Simulation summary

| Compound | Space group | System | Method | Result |
|---|---|---|---|---|
| ScZr2ZnN (scandium zirconium zinc nitride) | P4/mmm, tetragonal | - | rev-vdW-DF2 | near-Fermi-level density of states (DOS, window half-width ≈ 0.2 eV) 0.468 states/eV per atom |
| intermetallic BaHgSn | P-6m2, hexagonal | - | DFT-PBEsol | near-Fermi-level density of states (DOS, window half-width ≈ 0.2 eV) 0.458 states/eV per atom; mean magnitude of the group velocity on the Fermi surface 2.926 10⁵ m/s; GH 20.99 GPa; Hill-averaged Young's modulus 52.99 GPa; elastic modulus C11 84.09 GPa; elastic modulus C12 34.19 GPa |
| Ti4PAsBiSb | P2/m, monoclinic | -3% biaxial strain in the (001) plane | DFT (LDA) | near-Fermi-level density of states (DOS, window half-width ≈ 0.2 eV) 0.700 states/eV per atom |
| intermetallic Ti2VPd | P4_2/mmc, tetragonal | - | r2SCAN+SOC | near-Fermi-level density of states (DOS, window half-width ≈ 0.2 eV) 0.958 states/eV per atom |
| intermetallic Ni2AuGa | P4/mmm, tetragonal | -2.4% biaxial strain in the (001) plane | HSE12s | near-Fermi-level density of states (DOS, window half-width ≈ 0.2 eV) 0.200 states/eV per atom; mean magnitude of the group velocity on the Fermi surface 4.195 10⁵ m/s; strain-induced change in total energy 9.731 meV per atom; average in-plane stress (tensile positive) -5.553 GPa |
| Y2LaNC2 | P-3m1, trigonal | -1% biaxial strain in the (0001) plane | DFT-HSE06 | near-Fermi-level density of states (DOS, window half-width ≈ 0.2 eV) 0.812 states/eV per atom; strain-induced change in total energy 2.619 meV per atom; average in-plane stress (tensile positive) -2.501 GPa |
| Ga2InPSb2 | P3m1, trigonal | at 4 GPa | DFT (LDA) | near-Fermi-level density of states (DOS, window half-width ≈ 0.2 eV) 0.088 states/eV per atom |
| ordered Ge0.125Si0.875 | R3, rhombohedral | - | DFT (LDA) | near-Fermi-level density of states (DOS, window half-width ≈ 0.2 eV) 0.142 states/eV per atom |
| intermetallic CaTi2Ir2 | I4/mmm, tetragonal | - | LDA (VWN) | near-Fermi-level density of states (DOS, window half-width ≈ 0.2 eV) 0.828 states/eV per atom |
| Mg2Cu6B (magnesium copper boride) | Fm-3m, cubic | - | rSCAN | near-Fermi-level density of states (DOS, window half-width ≈ 0.2 eV) 0.248 states/eV per atom |
| intermetallic IrSn2 | P4_2/mnm, tetragonal | - | DFT-PBEsol | near-Fermi-level density of states (DOS, window half-width ≈ 0.2 eV) 0.355 states/eV per atom; total-energy difference E − E_Fm-3m 120.6 meV per atom |
| Pt2TiSe4Te2 | P-3m1, trigonal | -2% uniaxial strain along [11-20] | r2SCAN+D3(BJ) | near-Fermi-level density of states (DOS, window half-width ≈ 0.2 eV) 0.293 states/eV per atom; spin polarization near the Fermi level 59.64 %; maximum local spin moment 0.257 μ_B; strain-induced change in total energy 3.065 meV per atom; σ (uniaxial, tension positive) -2.152 GPa |
| Heusler GaNi2Hf | - | on the lattice of TiNi2Ga | WC | near-Fermi-level density of states (DOS, window half-width ≈ 0.2 eV) 0.668 states/eV per atom; mean magnitude of the group velocity on the Fermi surface 3.562 10⁵ m/s; maximum local spin moment 0.000 μ_B |
| intermetallic RhAl3 | Cmcm, orthorhombic | - | BEEF-vdW | near-Fermi-level density of states (DOS, window half-width ≈ 0.2 eV) 0.383 states/eV per atom |
| Pd2In3 | P-3m1 | - | HISS | near-Fermi-level density of states (DOS, window half-width ≈ 0.2 eV) 0.219 states/eV per atom |
| intermetallic BaZnAl3 | I4mm, tetragonal | - | DFT-HSE06 | near-Fermi-level density of states (DOS, window half-width ≈ 0.2 eV) 0.244 states/eV per atom; GH 43.22 GPa; Hill-averaged Young's modulus 102.2 GPa; elastic modulus C11 103.7 GPa; elastic modulus C12 15.35 GPa; elastic modulus C13 37.93 GPa |